Calculated properties

Crystal, Method, Shortest bond from adsorbate Mo to surface Mo [Å], Shortest bond from adsorbate C to surface Mo [Å], Shortest bond from adsorbate O to surface Mo [Å], Longest Mo-C bond length within the adsorbate [Å], C-C bond length within the adsorbate [Å], Longest C-O bond length within the adsorbate [Å]
MoCp(CO)3 adsorbed on Mo(110), rev-vdW-DF2, 2.82, 2.18, 2.10, 2.35, 1.43, 1.37